Calculated properties

* Pb$_{2}$S$_{3}$Sn$_{2}$Te [Amm2]: rVV10 a-axis lattice constant 8.718 angstrom, lattice parameter b 4.271 angstrom, c-axis length 12.11 angstrom, calculated density 6.449 g/cm³, mean NN distance 2.770 angstrom